{"compound": "orthorhombic Rh1 Y1 Zr1", "space_group": "Pnma", "method": "DFT (r2SCAN)", "real part of the dielectric constant at a wavelength of 633 nm": 2.9, "ε_2 at 633 nm": 17}
{"compound": "monoclinic Ba2 O6 Rb3 U1", "space_group": "C2/m", "method": "r2SCAN+U shifted to the HSE06 gap", "direct optical absorption onset E_onset at 1 μm⁻¹ [eV]": 3.81, "calculated absorption onset energy minus bandgap [eV]": 0.57, "direct optical absorption onset E_onset at 10 μm⁻¹ [eV]": 5.31, "direct absorption coefficient at 589 nm [per μm]": 0.00, "ideal solar conversion efficiency of a 0.5 micron thick PV cell without phonon-assisted absorption [%]": 0.5}
{"compound": "tetragonal Sb3 Y2 Zr1", "space_group": "I4/mmm", "method": "r2SCAN+rVV10", "Drude plasma frequency [eV]": 3.67, "root mean square (RMS) electron velocity on the Fermi surface [×10⁵ m/s]": 6.55, "resistivity–mean free path product (ρλ) [×10⁻¹⁶ Ω m²]": 24.2, "smallest intraband plasma frequency [eV]": 3.61, "maximum plasma frequency [eV]": 3.79, "electrical resistivity times electron mean free path (ρ·λ) for transport along the best axis [×10⁻¹⁶ Ω m²]": 23.9}
{"compound": "rhombohedral O24 P6 Pb1 Ti4", "space_group": "R-3", "method": "DFT (r2SCAN)", "stiffness matrix element C11 [GPa]": 120, "stiffness matrix element C12 [GPa]": 6.5, "stiffness matrix element C13 [GPa]": 59.7, "stiffness matrix element C33 [GPa]": 183, "stiffness matrix element C44 [GPa]": 66.9, "stiffness matrix element C14 [GPa]": -10.4}
{"compound": "tetragonal Mo1 Ta6", "space_group": "I4/mmm", "method": "DFT (r2SCAN)", "E_f [eV/atom]": -0.1}
{"compound": "YCu3(OH)6Cl3", "space_group": "P-3m1", "method": "DFT (r2SCAN)", "K_0 [GPa]": 66}
{"compound": "monoclinic Ir3 Ni1", "space_group": "C2/m", "method": "DFT (r2SCAN)", "stiffness matrix element C46 [GPa]": 35.9}
{"compound": "Cs2Pb(SO4)2", "space_group": "R-3m", "method": "DFT (r2SCAN)", "number of 3p electrons per sulfur atom in filled states": 1.2, "occupied S 3p band centre relative to the VBM [eV]": -5.91, "number of 2p electrons per oxygen atom in filled states": 4.9, "occupied O 2p band centre relative to the VBM [eV]": -2.71}
{"compound": "Hf2TiAg", "space_group": "P4/mmm", "method": "DFT (r2SCAN)", "first-neighbor distance r(Hf–Ti) [angstrom]": 2.97, "first-neighbor distance r(Hf–Ag) [angstrom]": 3.01}
{"compound": "orthorhombic Ag4 Cl7 Fr1", "space_group": "Immm", "method": "r2SCAN+rVV10", "mean Bader effective charge Q_B of Fr [e]": 0.90, "mean Bader effective charge Q_B of Ag [e]": 0.74, "mean Bader effective charge Q_B of Cl [e]": -0.55}
{"compound": "tetragonal B1 Ca1 Ga2 Rh2", "space_group": "P4/mmm", "method": "DFT (r2SCAN)", "orbital-resolved DOS at E_F for Ca 3d (eV⁻¹ per Ca atom)": 0.29, "orbital-resolved DOS at E_F for Rh 4d (eV⁻¹ per Rh atom)": 0.77, "orbital-resolved DOS at E_F for Ga 4s (eV⁻¹ per Ga atom)": 0.020, "orbital-resolved DOS at E_F for Ga 4p (eV⁻¹ per Ga atom)": 0.36, "orbital-resolved DOS at E_F for B 2p (eV⁻¹ per B atom)": 0.16}
{"compound": "ScCu2P2", "space_group": "P-3m1", "method": "DFT (r2SCAN)", "Drude plasma frequency [eV]": 4.99, "root mean square (RMS) electron velocity on the Fermi surface [×10⁵ m/s]": 6.03, "resistivity–mean free path product (ρλ) [×10⁻¹⁶ Ω m²]": 12.4, "smallest intraband plasma frequency [eV]": 4.86, "maximum plasma frequency [eV]": 5.05, "electrical resistivity times electron mean free path (ρ·λ) for transport along the best axis [×10⁻¹⁶ Ω m²]": 12.3}